1. EtOH adsorbed on 4H-SiC(000-1), with one H on each top C atom, molecular adsorption, coverage 1.02 nm⁻²: ωB97M-V//r²SCAN+rVV10 (remark: not checked against measurements) adsorption energy (negative if bound) -0.31 eV
2. amorphous HfO2 layer between (001)-oriented TiN electrodes, Hf atom (bonded to 6 O at 2.01 to 2.78 Å, 1 F at 2.14 Å and 1 N at 2.73 Å; bonded to the added F; 2.8 Å into the amorphous HfO2 from the electrode's outer plane) at F on O's site (2.0 Å into the amorphous HfO2 from the electrode's outer plane) in a stack: r²SCAN ΔSCF (remark: atoms' shifts narrowly missed their lab check; one small model of the interface; the stack has a lower, rebuilt form; a final state screened by an electron from the metal, up to 1 eV under the poorly screened one; the oxide's binding energies are probably too high) Hf 4f binding-energy shift from gaseous HfF4 (Fermi-level reference for the solid, vacuum-level reference for the gas) -7.68 eV
3. aluminum antimonide (AlSb) (F-43m, #216), shear plane (111), shear direction [11-2], remaining stresses zero: GGA-PBEsol (remark: the same calculation in r2SCAN missed its lab check) τ_ideal (true shear stress, first peak) 3.22 GPa
4. Hf diffusion along the coincidence interface between Rh (111) and the O-terminated (0001) face of α-quartz SiO2, coincidence-site match of 13:4 surface cells, θ = 13.9°, SiO2 strain -1.5%, -1.5%: RPBE (remark: the same calculation in r2SCAN missed its lab check; an idealized interface; metastable, as the host can rebuild around the defect) substitutional hafnium–rhodium vacancy pair energy relative to the most stable hafnium state there 0.10 eV, ΔE_int for Hf (interstitial or interstitialcy, relative to the most stable Hf state there) 0.11 eV
5. hafnon (hafnium orthosilicate), Sc on the Hf site (Sc_Hf): HSE nearest-neighbor Sc-O distance (charge state +1) 2.02 Å, Sc off-site displacement, q = +1 0.25 Å, nearest-neighbor Sc-O distance (charge state -1) 2.13 Å, Sc off-site displacement, q = -1 0.00 Å
6. Si• with Ge, O and Si back bonds near the interface of HfO2/SiO2 on Si0.75Ge0.25(001) coherently strained to Si, 0.6 Å into the Si0.75Ge0.25 from interface 1, the upper (001) face of Si0.75Ge0.25 against SiO2, total charge 0, reaction: Si• + H2O → Si-OH + H: r²SCAN (remark: one path at one site in one model; the released atom ends up bonded, not free; an end point may not be fully relaxed; the path dips below its start; not checked against measurements) E_IS − E(DB⁰) − E(H2O, gas) -0.13 eV
7. amorphous indium zinc oxide with an atomic In:Zn ratio of 1:5, O atom (bonded to 4 Zn; 3.44 Å from the defect) at interstitial H (charge -1; as a hydroxyl; nearest metals Zn at 2.4 Å, Zn at 2.5 Å, Zn at 2.7 Å, Zn at 2.8 Å and Zn at 2.8 Å): r²SCAN (remark: not checked against measurements; a learned potential made the glass; it may ionize in a larger cell; metals trap two of the electrons, and in HSE06 such forms are almost never as stable as charge +1; without the cell's charged background, about 0.2 eV higher per unit of positive charge; with the core hole its sign may differ) initial-state O 1s binding energy relative to the average for oxygen in the defect-free film 0.06 eV, change in the atom's initial-state O 1s binding energy on introducing the defect 0.02 eV
8. α-cristobalite SiO2(101) surface with 4.9 single silanol groups per nm², band of the antisymmetric Mo-N stretch of N bonded to two C and Mo (mixed with the symmetric N-C stretch of CH3 bonded to N; rock of CH3 bonded to N; one mode per cell) at the reacting site after the step O-Mo(NMe2)3* → O-MoH(NMe2)2* + MeN=CH2 (earlier: Mo(NMe2)4 binds at O-H and loses NMe2 as HNMe2), computational cell 1.6 nm² in area: GGA-PBEsol (remark: not checked against measurements; the product may have lower forms) I_IR per cell (E ⊥ surface) 1.3 km/mol
9. amorphous indium zinc oxide with an atomic In:Zn ratio of 1:3, Zn atom (bonded to 4 O; 3.71 Å from the defect) at an O vacancy holding one H (charge +1; as H on metal; the missing O was bonded to 4 Zn; nearest metals Zn at 1.9 Å, Zn at 2.0 Å, Zn at 2.1 Å, Zn at 2.7 Å and Zn at 3.4 Å): LAK on r²SCAN geometries (remark: such values missed their lab check; a learned potential made the glass) nuclear quadrupole coupling constant C_Q of ⁶⁷Zn -24.2 MHz
10. clean Si(100)-p(2×2) surface with asymmetric dimers, C atom (bonded to 3 H and N; one of 4 alike) of intact adsorbed Zr(NEtMe)4, 0.42 nm⁻² coverage: PBEsol ΔSCF on r²SCAN+rVV10 geometries (remark: not checked against measurements; partly dissociated, with a bond stretched by over 18%) C 1s chemical shift relative to C bonded to 3 H and N in gaseous tetrakis(ethylmethylamido)zirconium, averaged over 4 such atoms 0.08 eV
11. Ti substituting for Co at the Σ5 (310)[001] symmetric tilt grain boundary in fluorite CoSi2, one solute atom per 0.89 nm²: RPBE (remark: not checked against measurements; a lower, rearranged form isn't counted; the host has moments that may be an artifact; the fracture surfaces are metastable) ΔW_sep per solute atom (Rice-Wang), solute at the most stable site of either fracture surface, negative for embrittlement -0.66 eV
12. (100)-oriented germanium (2x1 reconstruction, each dimer atom passivated by one hydrogen atom), ordered monolayer of the alkene C14H25F3 (Ge-H* + R-CH=CH2 → Ge-CH2CH2R*, R = 12,12,12-trifluorododecyl), packing density 3.13 molecules/nm², 2 per supercell: r²SCAN+rVV10 on rev-vdW-DF2 geometries (remark: this kind of calculation missed its lab check; such changes were mostly too negative) work function shift ΔΦ on coating (vacuum-level step, excluding band bending) 0.38 eV
13. non-crystalline Si4O5N2, reaction Si-N + HCl → Si-Cl + H-N of one molecule with one Si-N bond, N bound to 3 Si is displaced from Si with 2 O and 2 N ligands, at a single representative 1.73 Å bond forming Si–N–Si angles of 107° and 129°: transition-state theory on r²SCAN+rVV10 (remark: not checked against measurements; a learned potential made the glass; the attacked bond doesn't fully break; no tunnelling or back reaction) base-10 logarithm of the ZPE-inclusive rate prefactor in s⁻¹ at 25 °C 12.2, log10 of the first-order rate constant in s⁻¹ at 400 °C for a molecule adjacent to the bond -1.8, log10 of the reaction rate per bond in s⁻¹ at 400 °C, in equilibrium with the gas at 1 bar -5.3, base-10 logarithm of the ZPE-inclusive rate prefactor in s⁻¹ at 400 °C 11.9, log10 of the first-order rate constant in s⁻¹ at 900 °C for a molecule adjacent to the bond 4.0, log10 of the reaction rate per bond in s⁻¹ at 900 °C, in equilibrium with the gas at 1 bar -0.7
14. tantalum mononitride (TaN) (P-6m2, #187), cleavage along a (10-10) plane doped with Pt at Ta sites, WC-type lattice, Pt density 2.95 nm⁻² or 1 in 4 primitive plane cells, charge-neutral cell, cut between atomic layers 1.70 Å apart, exposing N on one side and Ta on the other: r²SCAN (remark: not checked against measurements; r2SCAN probably overstates the clean faces' magnetism; the clean faces are a reconstruction, which may need heat to form) E_seg per Pt atom (bulk → relaxed cleavage surface, negative values weaken cohesion) -1.77 eV, relaxed (W_sep − W_sep,pure)/W_sep,pure -20.1 %, relaxed work of separation W_sep (both surfaces combined) 3.33 J/m2
15. cobalt (Co) (Fm-3m, #225), atomic oxygen adsorbed on the (111) surface, fcc-site O* at the step with bonds to 2 Co(edge) and 1 Co(terrace), 1 O* per 7.3 Å of close-packed B step (triangular microfacet), unreconstructed vicinal (332), 11.3 Å terraces: r²SCAN+rVV10 on rescaled PBEsol geometries (remark: not checked against measurements; a single point with large forces left, so relaxing it would change the energy) relative energy ΔE with respect to the most favorable terrace site -0.37 eV
16. V_O near the orthorhombic HfO2(100)/amorphous Al2O3 interface, at a depth of 2.1 Å inside the orthorhombic HfO2, measured from interface 2, with 3 Hf nearest neighbours: HISS (remark: one site in one model; shallow levels aren't counted) favored charge state at E_F = E_V of orthorhombic HfO2 2 e, most stable charge state for E_F at the conduction band minimum of orthorhombic HfO2 -2 e
17. amorphous InGaZnO_x (In/Ga/Zn molar ratio 3/1/1), O atom (bonded to 1 In and 2 Ga; 2.60 Å from the defect) at an O vacancy with one H 2.8 Å away (charge -1; as H on metal; the missing O was bonded to 3 In and 1 Ga; the metals nearest to the vacant site are Ga at 1.4 Å, In at 2.0 Å, In at 2.5 Å, In at 3.6 Å and Ga at 3.9 Å): r²SCAN (remark: such values missed their lab check; a learned potential made the glass; metals trap two of the electrons, and in HSE06 such forms are almost never as stable as charge +1) ¹⁷O quadrupolar coupling constant C_Q 6.19 MHz, asymmetry parameter η of the electric field gradient tensor 0.41
18. gaseous BeCl2 in the saturated vapor over solid BeCl2, extended framework, space group I41/acd, primitive cell containing 16 formula units: rev-vdW-DF2 (remark: this method missed its lab check on differences between like compounds; melting and decomposition are ignored; this functional's sublimation energies depend on the pseudopotentials) molar fraction at a saturation vapour pressure of 1 Torr 0.87
19. amorphous indium gallium oxide with an atomic In:Ga ratio of 3:1, O vacancy (charge +1): LAK on r²SCAN geometries (remark: not checked against measurements; a learned potential made the glass; such forms are almost never the stable ones; most sites may ionize in a larger cell) σ of the entire EPR pattern (In, Ga and H hfs), avg. of 16 sites 150.9 mT, narrowest overall EPR linewidth (standard deviation) from In, Ga and H hyperfine interactions across 16 sites 56.6 mT, rms width of the whole ESR spectrum from In, Ga and H hyperfine splittings (largest of 16 sites) 583.3 mT, 1σ spread over 16 sites in the rms width of the full EPR spectrum due to In, Ga and H hyperfine splittings 134.0 mT
20. Ru(0001) fully covered with fcc-site H, C atom (in a molecule with no bond to the surface; bonded to H, O and C) of intact adsorbed benzaldehyde, 0.99 nm⁻² coverage: PBEsol ΔSCF on r²SCAN+rVV10 geometries (remark: not checked against measurements; a charge-transfer final state, so the main line may lie higher) core-level C 1s binding-energy shift (relative to C bonded to H, O and C in gaseous benzaldehyde, after adding the adsorbate-free surface's work function) -2.32 eV
21. monoclinic zirconium dioxide, Ge–Ga defect pair (Ge_Zr–Ga_Zr), q = 0, S = 1/2, approximately C1 symmetry: DD-PBE0 on HSE06 geometries (remark: a lower, rearranged state exists) net unpaired spin on all gallium atoms combined -0.01 electrons, net unpaired spin on all germanium atoms combined -0.01 electrons, net unpaired spin on all oxygen atoms combined 1.02 electrons, net unpaired spin on all zirconium atoms combined -0.01 electrons
22. bixbyite In2O3 (Ia-3), Ru on In's site, charge +1, spin 1, on the In site with 6 O at a mean 2.18 Å, about Ci symmetry, nucleus: In with 6 O at 2.13 to 2.25 Å, 3.35 Å from the atom with the most spin, mean of 2 alike: r²SCAN on HSE06 geometries (remark: the isotropic part lacks core polarization) A_iso(¹¹⁵In) -10.8 MHz, ¹¹⁵In dipolar hyperfine coupling T (A∥ = A_iso + 2T) 0.63 MHz
23. (0001)-oriented β-Si3N4 covered by NH2 and NH species at respective areal densities of 6.0 and 6.0 per nm², etch step (*N)2SiF2 + PF3(g) → (*N)SiF3 + *N(PF2) (PF3 breaking the Si-N back bond; once the site has reacted with 1 HF; the site also has a dative bond to *NH2), simulation box with 1.50 nm² in-plane area: RPBE//r²SCAN+rVV10 (remark: not checked against measurements) adsorption energy E_ads before reaction (negative = exothermic) 0.01 eV
24. BN (F-43m), Zn on B's site, charge 0, spin 1/2, about C3v symmetry, nucleus: N with 4 B at 1.56 to 1.57 Å, 2.38 Å from the atom with the most spin, mean of 3 alike: DD-PBE0 on HSE06 geometries ¹⁴N isotropic hyperfine coupling constant 5.16 MHz, dipolar hyperfine coupling T of ¹⁴N (A∥ = A_iso + 2T) 3.42 MHz, ¹⁴N nuclear quadrupole coupling constant 0.38 MHz, Voronoi atomic spin population ρ 0.053 electrons
25. the reaction Mo((CH3)3CN)2(N(CH3)2)2* → Mo((CH3)3CN)(N(CH3)2)2* + (CH3)3CN* on Mo(321) precovered with 1.8 (CH3)3CN per nm², 1.67 nm² cell: harmonic transition-state theory on RPBE//rev-vdW-DF2 (remark: may be too fast, as any rise to the separated fragments isn't counted) base-10 logarithm of the reaction probability per incident gas molecule at 300 °C, if not blocked by the layer -28.0
26. CH2C* → CHC* + H* step on Al-terminated D0₂₃-ZrAl3(110): r²SCAN+rVV10//rev-vdW-DF2 (remark: not checked against measurements) reaction energy E_rxn, non-interacting separate adsorbates 0.56 eV
27. adsorbate-free Rh (111) facet, C atom (bonded to H, 2 C and Ru; one of 4 alike) of intact adsorbed Ru(EtCp)2, 1.01 nm⁻² coverage: r²SCAN+rVV10 (remark: partly dissociated, with a bond stretched by over 18%) length of the C–H bond 1.08 Å, interatomic distance between bonded C atoms 1.43 Å, length of the C–Ru bond 2.17 Å, z coordinate relative to the highest non-hydrogen atom of the slab without adsorbate 3.7 Å
28. tetragonal rutile stannic oxide, Mo on the Sn site (Mo_Sn), charge 0, spin 1, about C2h symmetry, nucleus: O with 1 Mo at 2.01 Å and 2 Sn at 2.09 Å, 2.01 Å from the atom with the most spin, mean of 2 alike: r²SCAN on HSE06 geometries (remark: in a test radical the isotropic part was over 25% off the all-electron value) Fermi contact hyperfine coupling a_iso of ¹⁷O 1.85 MHz, A_dip(¹⁷O) (A∥ = A_iso + 2A_dip) 1.76 MHz
29. clean InP(110), reaction MeOH → OMe* + H* (dissociative adsorption), slab model with a 1.47 nm² lateral cell: r²SCAN+rVV10 change in activation energy on including ZPE, with the adsorbed state as the initial state -0.18 eV, ZPE correction to the transition state energy, referenced to the separated reactants -0.12 eV, ZPE shift of the initial-state adsorption energy (before reaction) 0.05 eV, ZPE contribution to the overall reaction energy, from the separated reactants to the product -0.07 eV
30. bare RuO2(110), ordered monolayer of the amine C4H11N (R-NH2 → RNH2*, R = butyl), 2.55 molecules per nm², 1 per cell: r²SCAN+rVV10 on rev-vdW-DF2 geometries (remark: not checked against measurements; r2SCAN+rVV10's magnetism here may be an artefact; without spin, though the layer may be magnetic) monolayer formation energy per molecule from the uncoated substrate and the vapor (negative values favorable) -2.54 eV
31. fluorinated α-Al2O3(0001) (5.1 terminal + 5.1 bridging F nm⁻²), recoil ejection of AlF from the surface, whole-group outward normal kick of AlF (shared ligands counted), surface bonds 5 Al-O + 2 F-Al, Al depth 3.24 Å below the highest atom, 1.37 nm² cell at 0 K: r²SCAN+rVV10 on r²SCAN geometries (remark: not checked against measurements) unrelaxed binding energy of AlF (cost of removal as a neutral unit, all atoms fixed) 14.73 eV
32. aqueous cleavage of the In-O bond of In(OH)2(H2O)-OZn(OH)(H2O)2 (a cluster model of an oxide of In, Ga, Zn or Sn, such as IGZO or ITO) by HF, plus 3 explicit H2O, etchant conc. 1 M, route beginning with attachment of the incoming group to the metal: PBE0-D3(BJ)/SMD//B3LYP-D4 (remark: this method missed its lab check; includes the metal's uptake of water; the metal may hold too few waters; forms with a further bridge, which can be much lower, were left out) complexation free energy at 25 °C (reactant complex minus separated reactants) -24.4 kJ/mol, free energy of the In–F bond-forming transition state TS1 relative to the isolated reactants at 25 °C -5.5 kJ/mol, free energy at 25 °C of the intermediate with the bond unbroken and a new non-aqua ligand on the metal centre, relative to the isolated reactants -35.6 kJ/mol, ΔG(isolated reactants → transition state 2) for cleavage of the In–O bond at 25 °C -0.4 kJ/mol, relative Gibbs energy of the post-reaction complex (25 °C, separated reactants as zero) -21.3 kJ/mol